Simulation summary

the reaction SiCl2I2* → SiClI2* + Cl* on Si-terminated hexagonal MoSi2(10-11) by harmonic transition-state theory on rev-vdW-DF2 (remark: this method missed its lab check on barriers; an earlier saddle may be higher) -> log10 of the rate constant of the forward reaction in s⁻¹ at 200 °C 9.5, log10 of the rate constant of the forward reaction in s⁻¹ at 300 °C 10.2, log10 of the rate constant of the forward reaction in s⁻¹ at 400 °C 10.6, reactive sticking coefficient at 300 °C (log10) -1.9
amorphous In-Ga-O with In:Ga = 3:1, In atom (bonded to 6 O at 2.12 to 2.32 Å), sample 2, generated by quenching, no defect introduced by HSE06 on r2SCAN geometries (remark: such values missed their lab check, which had only other elements; a learned potential made the glass) -> C_Q(¹¹⁵In) -207 MHz